the reaction cyclo[CH(CH3)CH2CH2CH2CH2]* → cyclo[C(CH3)CH2CH2CH2CH2]* + H* on Si-terminated ZrSi2(021) (axes c < a < b) by optB88-vdW//rev-vdW-DF2 (remark: the same calculation in rev-vdW-DF2 missed its lab check) -> activation energy from the adsorbed reactant 1.16 eV, apparent activation energy relative to the gas-phase reactant 0.55 eV
one chlorine atom introduced into the amorphous TaC structure, in one cell, at the highest saddle of the easiest endless path, with nearby atoms Ta 2.36, Ta 2.39, Ta 2.44, C 2.50, C 2.50, Ta 2.86, Ta 2.97 Å away by r²SCAN (remark: a learned potential made the glass; no mode is imaginary here, as the unstable one also moves the host) -> chlorine vibrational wavenumber in the fixed host (lowest of three modes) 290 1/cm, second-highest of the three vibrational frequencies of Cl in the frozen host 311 1/cm, highest of the three local vibrational mode (LVM) frequencies of Cl in the frozen host 382 1/cm
Eu-substituted m-phase Hf₀.₅Zr₀.₅O₂ (P21/c) with a Eu cation fraction of 18.8% and a compensating O-vacancy fraction of 4.69%, zero pressure, one Hf₁₃Zr₁₃Eu₆O₆₁ SQS by HSE06 on r2SCAN+rVV10 geometries (remark: not checked against measurements; the polar phase is strongly distorted; a more distorted form of the stress-free polar phase is lower; 4f levels left out) -> highest occupied electronic level measured from that of the polar Pca2_1 structure, with energies lined up at the anions -0.05 eV, conduction-band offset relative to the polar Pca21 phase (anion-aligned) -0.08 eV
gaseous Co(CO)2(NO)(PMe3), name: dicarbonyl(nitrosyl)(trimethylphosphine)cobalt by binary-encounter-Bethe (BEB) theory on Hartree-Fock orbitals with an ωB97M-V threshold (remark: not checked against measurements; its ionization threshold is unsure; spin-contaminated) -> total electron impact ionisation cross-section at 8 eV 0.174 Å², total electron impact ionisation cross-section at 10 eV 0.665 Å², total electron impact ionisation cross-section at 12 eV 1.23 Å², total electron impact ionisation cross-section at 15 eV 2.34 Å², total electron impact ionisation cross-section at 20 eV 5.67 Å², total electron impact ionisation cross-section at 30 eV 12.3 Å²
amorphous mixed oxide of indium, gallium and zinc in the atomic proportions 2:3:1, O atom (bonded to 1 In and 2 Ga; 3.14 Å from the defect) at interstitial H (charge -1; as H on metal; nearest metals In at 1.9 Å, In at 2.0 Å, Ga at 3.0 Å, Ga at 3.2 Å and In at 3.4 Å) by r²SCAN (remark: such values missed their lab check; a learned potential made the glass; the structure isn't a minimum in HSE06; usually not the lowest form at this charge) -> ¹⁷O quadrupolar coupling constant C_Q 5.43 MHz, electric field gradient asymmetry parameter 0.20
monocation [Cd(HSO₄)(H₂O)₅]⁺ in water solution, octahedral, singlet, ligand bound by 1 sulfuryl O, protonated at sulfuryl O; ligand, in any protonation state: sulfate by ωB97M-V/SMD//B3LYP-D4 with no outer waters -> Cd charge in Knizia's intrinsic atomic orbital scheme 1.60 e, intrinsic atomic orbital charge on the hydrogen sulfate ligand -0.94 e, average H2O ligand charge (IAO) 0.07 e, intrinsic atomic orbital (IAO) charge of the most positive hydrogen 0.440 e
monoclinic ZrO₂ in P2₁/c, Hᵢ-Cl_O complex, charge +1, spin 1/2, on the O site with 3 Zr at a mean 2.09 Å, about C1 symmetry, nucleus: O with 4 Zr at 2.14 to 2.27 Å, 2.2 Å from the atom with the most spin by HSE06 (remark: this charge is never the stable one) -> ¹⁷O Fermi contact term 2.28 MHz, anisotropic part b of the ¹⁷O hyperfine interaction (A∥ = a_iso + 2b) -2.81 MHz, ¹⁷O CQ -0.76 MHz, asymmetry parameter η 0.79, net spin within the atom's Voronoi cell 0.031 electrons, p-projected spin magnetization within the atom's PAW sphere 0.004 electrons
amorphous indium gallium oxide with an atomic In:Ga ratio of 1:2, O atom (bonded to 1 In and 2 Ga; 3.05 Å from the defect) at an O vacancy holding one H (charge +1; as H on metal; the missing O was bonded to 2 In and 1 Ga; nearest metals Ga at 1.9 Å, In at 2.7 Å, Ga at 3.0 Å, Ga at 3.2 Å and In at 3.2 Å) by r²SCAN (remark: such values missed their lab check; a learned potential made the glass) -> ¹⁷O quadrupolar coupling constant C_Q 4.03 MHz, electric field gradient asymmetry parameter 0.37